Simulation summary

amorphous 51.8ZrO$_{2}$–20.5Ta$_{2}$O$_{5}$–27.7HfO$_{2}$ (mol%)
functional: r²SCAN
remark: a learned potential made the glass
static dielectric constant: 20.0

amorphous 76.7SiO$_{2}$–11.1Al$_{2}$O$_{3}$–12.2ZrO$_{2}$ (mol%)
functional: r²SCAN with HSE06's shift
remark: a learned potential made the glass
computed Tauc gap: 5.96 eV
refractive index at 633 nm: 1.563

amorphous Si$_{0.78}$Y$_{0.09}$Ca$_{0.07}$Sr$_{0.06}$O$_{1.396}$N$_{0.286}$
functional: r²SCAN
remark: a learned potential made the glass
static dielectric constant: 7.11

amorphous 67SiO$_{2}$–13.6Al$_{2}$O$_{3}$–19.3BaO (mol%)
functional: r²SCAN with HSE06's shift
remark: a learned potential made the glass
computed Tauc gap: 6.60 eV
refractive index at 633 nm: 1.569

amorphous Sb$_{28}$Ge$_{10}$Se$_{42}$S$_{20}$
functional: r²SCAN+rVV10
remark: a learned potential made the glass
density: 4.510 g/cm³
Young's modulus: 17.5 GPa
mean coordination: 2.52
mean bond length: 2.505 Å
formation energy: -0.217 eV/atom

amorphous Si$_{52}$C$_{38}$H$_{10}$ (ρ = 2.221 g/cm³)
functional: r²SCAN with HSE06's shift
remark: a learned potential made the glass; this method failed a lab check: refractive index
refractive index at 633 nm: 2.764

amorphous 90ZrO$_{2}$–10SiO$_{2}$ (mol%)
functional: r²SCAN
remark: a learned potential made the glass
static dielectric constant: 21.5

amorphous Ge49Se28S23
functional: r²SCAN with HSE06's shift
remark: a learned potential made the glass; this method failed a lab check: Tauc gap, between like materials
computed Tauc gap: 0.973 eV

amorphous Ge$_{18}$Se$_{82}$
functional: a learned potential
density: 3.990 g/cm³
number density: 30.88 atoms/nm³
mean coordination: 2.363

amorphous Si$_{30}$S$_{38}$Se$_{32}$
functional: r²SCAN with HSE06's shift
remark: a learned potential made the glass; this method failed a lab check: Tauc gap, between like materials
computed Tauc gap: 2.89 eV

amorphous Si$_{0.83}$Zr$_{0.17}$O$_{1.172}$N$_{0.552}$
functional: r²SCAN with HSE06's shift
remark: a learned potential made the glass
computed Tauc gap: 4.21 eV
refractive index at 633 nm: 1.764

amorphous Sb$_{19}$Ge$_{12}$Te$_{38}$Se$_{31}$
functional: r²SCAN+rVV10
remark: a learned potential made the glass
density: 5.233 g/cm³
Young's modulus: 17.8 GPa
mean coordination: 2.53
mean bond length: 2.653 Å
formation energy: -0.0705 eV/atom

amorphous 89HfO$_{2}$–11TiO$_{2}$ (mol%)
functional: r²SCAN
remark: a learned potential made the glass
static dielectric constant: 18.8

amorphous N$_{55}$Si$_{45}$ (ρ = 3.076 g/cm³)
functional: r²SCAN+rVV10
remark: a learned potential made the glass
Young's modulus: 275 GPa
mean coordination: 3.58
mean bond length: 1.794 Å
formation energy: -1.01 eV/atom
pressure: -2.3 GPa

amorphous Si$_{0.53}$Al$_{0.35}$Y$_{0.12}$O$_{1.177}$N$_{0.392}$
functional: r²SCAN
remark: a learned potential made the glass
static dielectric constant: 8.31

amorphous As$_{30}$Se$_{50}$Te$_{20}$
functional: r²SCAN with HSE06's shift
remark: a learned potential made the glass; this method failed a lab check: Tauc gap, between like materials
computed Tauc gap: 1.14 eV